formula & symmetry & method & remark & formation energy [eV/atom] \\
\hline
Ce$_{4}$AuPdCu$_{2}$ & Pmmm & SevenNet-0 (machine-learned potential) & doubtful: it relaxed to a cell whose proportions differ from the given one's by over 8% & -0.34 \\
Nb3WO8 & C2/m & PBEsol & - & -2.42 \\
MgAg$_{2}$SiS$_{4}$ & I$\bar{4}$ & MACE-MPA-0 (machine-learned potential) & - & -0.66 \\
SnSiC$_{2}$ & P$\bar{4}$m2 & PBE & doubtful: it includes the strain energy of another functional's geometry & 0.36 \\